Compound; Symmetry; Method; Magnetic moment [μB/atom]
ZrSiO₄; I4₁/amd, No. 141; r²SCAN+rVV10; 0.0